DFT results

r2SCAN gives GaCu2BTe4 (I-4) (-0.5% uniaxial strain along [100]) a strain energy of 0.118 meV per atom and a uniaxial stress (tension positive) of -0.313 GPa. mBEEF gives HgAg2GeS4 (I-42m) (-3% biaxial strain in the (001) plane) a strain energy of 8.963 meV per atom and a mean biaxial stress (tension positive) of -2.062 GPa. r2SCAN gives cubic ThO2 (-0.75% uniaxial strain along [111]) a strain energy of 0.578 meV per atom and a uniaxial stress (tension positive) of -1.563 GPa. MACE-MPA-0+D3(BJ) (machine-learned potential) predicts that indium gallium aluminum phosphide (InGaAl2P4) (Cm) (-3% biaxial strain in the (001) plane) has a strain energy of 16.44 meV per atom and a mean biaxial stress (tension positive) of -4.071 GPa. PBEsol gives Al2InGa2As5 (Cm) (+1.2% biaxial strain in the (010) plane) a strain energy of 2.960 meV per atom and a mean biaxial stress (tension positive) of 1.646 GPa. PET-OMat-S (machine-learned potential) gives Ge5Si3 (Cm) (-2% biaxial strain in the (010) plane) a strain energy of 9.252 meV per atom and a mean biaxial stress (tension positive) of -3.337 GPa. r2SCAN predicts that magnesium zinc selenide (Mg4ZnSe5) (R3m) (-1.5% uniaxial strain along [1-100]) has a strain energy of 0.970 meV per atom and a uniaxial stress (tension positive) of -0.799 GPa. rVV10 predicts that β-As2Te3 (R-3m) (+1.6% biaxial strain in the (0001) plane, other dimensions held) has a strain energy of 4.884 meV per atom and a mean biaxial stress (tension positive) of 1.599 GPa. PBEsol predicts that GaInO3 II (+2.25% shear strain between [0001] and [11-20]) has a strain energy of 1.692 meV per atom and a tangential stress of 2.087 GPa. LDA predicts that K3InI4 (I4/mmm) (+1% uniaxial strain along [100]) has a strain energy of 0.514 meV per atom and a uniaxial stress (tension positive) of 0.409 GPa. r2SCAN+D3(BJ)-ATM gives In3GaAl2N6 (P3m1) (+2.4% biaxial strain in the (0001) plane) a strain energy of 14.45 meV per atom and a mean biaxial stress (tension positive) of 7.149 GPa. LDA predicts that ReO3-type WO3 (+4.5% shear strain between [001] and [110]) has a strain energy of 5.905 meV per atom and a tangential stress of 3.099 GPa. rVV10 gives Sn3S2Se4 (P3m1) (-1% uniaxial strain along [0001]) a strain energy of 0.226 meV per atom and a uniaxial stress (tension positive) of -0.283 GPa. LAK gives B2 GaCo (Pm-3m) (+1% uniaxial strain along [001]) a strain energy of 0.480 meV per atom and a uniaxial stress (tension positive) of 0.855 GPa. PBEsol gives zinc-blende CdS (F-43m) (-1% biaxial strain in the (110) plane) a strain energy of 1.636 meV per atom and a mean biaxial stress (tension positive) of -0.888 GPa. r2SCAN predicts that sodium copper arsenide (Na2CuAs) (Cmcm) (-2% uniaxial strain along [001]) has a strain energy of 1.425 meV per atom and a uniaxial stress (tension positive) of -1.127 GPa. MS0 gives Ba2Te2SeS (P1) (+2.4% biaxial strain in the (001) plane, other dimensions held) a strain energy of 9.056 meV per atom and a mean biaxial stress (tension positive) of 1.553 GPa. EAM (force field) predicts that Au5Ag intermetallic (Cmmm) (+0.5% uniaxial strain along [010]) has a strain energy of 0.062 meV per atom and a uniaxial stress (tension positive) of 0.236 GPa. r2SCAN+D3(BJ) gives alpha-SeO2 (+2.25% shear strain between [110] and [001]) a strain energy of 0.219 meV per atom and a tangential stress of 0.209 GPa. rVV10 predicts that P2Se (P2_1/m) (-1.5% biaxial strain in the (001) plane) has a strain energy of 3.326 meV per atom and a mean biaxial stress (tension positive) of -1.635 GPa. r2SCAN gives Ta4Nb4MnFe intermetallic (Cmmm) (+0.8% uniaxial strain along [010]) (remark: doubtful) a strain energy of 1.000 meV per atom. PET-OMat-S+D3(BJ) (machine-learned potential) predicts that In4NSbPAs (Cm) (-0.75% uniaxial strain along [010]) has a strain energy of 0.282 meV per atom and a uniaxial stress (tension positive) of -0.443 GPa. PET-OMat-S (machine-learned potential) predicts that Ag2AsS3 (Imm2) (-1.5% biaxial strain in the (100) plane) has a strain energy of 1.940 meV per atom and a mean biaxial stress (tension positive) of -0.949 GPa. TM predicts that Rb2AuCl (Cmcm) (+2.4% uniaxial strain along [010], other dimensions held) has a strain energy of 1.618 meV per atom and a uniaxial stress (tension positive) of 0.629 GPa.